At the r2SCAN level, C2 N3 Nb4 V1 in P-6m2, #187 shows a lattice constant a of 2.960 Å, a cell length c of 14.08 Å, a mass density of 7.596 g/cm^3 and an average nearest-neighbour interatomic distance of 2.194 Å.
According to r2SCAN, C1 Hf2 Sn1 in R3m, #160 has a lattice constant a of 3.317 Å, a cell length c of 21.85 Å, a mass density of 11.67 g/cm^3 and an average nearest-neighbour interatomic distance of 2.472 Å. As measured, C1 Hf2 Sn1 (P63/mmc) has a density of 11.8 g/cm³ (theoretical density from lattice parameters).
At the r2SCAN+D3(BJ) level, CdI2-type SiS2 (+0.5% [11-20] uniaxial strain) shows a lattice constant a of 3.274 Å, a cell length c of 5.835 Å, a mass density of 2.818 g/cm^3, an average nearest-neighbour interatomic distance of 2.296 Å, a shortest Si–X distance (X in the first shell) of 2.296 Å and a d_max from Si to its first coordination shell of 2.304 Å. Experimentally, unstrained SiS2 (Ibam) has a density of 2020 kg/m³, or 2.02 g/cm³ (298 K).
According to HSE06, wurtzite CdTe in P63mc, #186 (-0.5% [0001] uniaxial strain) has a lattice constant a of 4.643 Å, a cell length c of 7.560 Å, a mass density of 5.647 g/cm^3, an average nearest-neighbour interatomic distance of 2.840 Å, a shortest Te–X distance (X in the first shell) of 2.840 Å and a d_max from Te to its first coordination shell of 2.841 Å. When unstrained CdTe (wurtzite, P63mc) is measured, a = 4.57, c = 7.47 Å (298 K) and the density is 5.9 g/cm³ (300 K).